At the PBEsol level, Rb2SO2F4 (I4/mmm) shows a static dielectric constant of 6.0. According to r2SCAN, ordered Mg0.2Zn0.8Se0.8Te0.2 (Cm, #8) has a static dielectric constant of 9.2. At the r²SCAN+D4 level, CsKAuSb (P21/m, #11) (pressure: 2 GPa) (remark: doubtful) shows a static dielectric constant of 10.2. At the r2SCAN level, CaSiTeO6 (P-6c2, #188) (+4.5% strain applied along the [0001] axis) shows a static dielectric constant of 9.4. At the r2SCAN level, CsNaPbF6 (P312) shows a static dielectric constant of 4.9. At the PBEsol level, SrNiTeO6 (P312, #149) (+3.6% biaxial (0001) strain at constant perpendicular cell length) (remark: doubtful) shows a static dielectric constant of 12.4. At the r2SCAN level, Ga2Te2S (Cc, #9) shows a static dielectric constant of 9.3. At the PBEsol level, MgIn2Te4 (I-42m) (remark: doubtful) shows a static dielectric constant of 12.6. At the r²SCAN+D3(BJ) level, Na2TiO3 (C2/c, #15) shows a static dielectric constant of 9.1. According to r2SCAN, ScAsO4 (P2/c, #13) has a static dielectric constant of 18.3. According to r2SCAN, ordered BaS0.2Se0.8 (Immm, #71) (uniaxially strained by +2.4% along [010], zero transverse strain) has a static dielectric constant of 13.8. At the GAM level, ordered ZnGe0.5Si0.5N2 (I-4, #82) shows a static dielectric constant of 10.5. At the r2SCAN level, SrAg6F8 (R-3) (remark: doubtful) shows a static dielectric constant of 10.1. According to PBEsol, CdSiN2 (I-42d) (at 15 GPa) has a static dielectric constant of 10.1. According to PBEsol, ordered In0.25Ga0.5Al0.25As0.75P0.25 (Cm, #8) (remark: doubtful) has a static dielectric constant of 14.6. At the PBEsol level, rhombohedral BaTiO3 (R3m) (+0.75% uniaxial strain along [11-20]) shows a static dielectric constant of 73.3. In the lab, unstrained BaTiO3 (trigonal, R3m) shows a static permittivity of 500 (173 to 203 K, approximate, below 1e8 Hz). At the PBEsol level, GaSbO4 (P21/c) (remark: doubtful) shows a static dielectric constant of 13.9. According to PBEsol, RbNaPtF6 (P312) has a static dielectric constant of 4.8. According to PBEsol, Cs2Hg3Ti2S8 (P-1, #2) has a static dielectric constant of 14.6. At the r2SCAN level, ZnSnF6 (R-3) (-1.5% biaxial strain in the (0001) plane) shows a static dielectric constant of 6.1. At the PBEsol level, LuCuSnS3 (P21/m) shows a static dielectric constant of 38.1. According to r2SCAN, PbSnO3 (R-3, #148) (pressure: 9 GPa) has a static dielectric constant of 13.7. In the lab, PbSnO3 (phase not stated) at ambient pressure shows a static permittivity of 12 (ceramic, 293 K, at 1 MHz). At the PBEsol level, Ba3Sc2Cu2O5S2 (I4/mmm, #139) (uniaxially strained by -2.25% along [001], zero transverse strain) shows a static dielectric constant of 22.3. According to PBEsol, CsTlSe (P4/nmm, #129) (remark: doubtful) has a static dielectric constant of 14.1.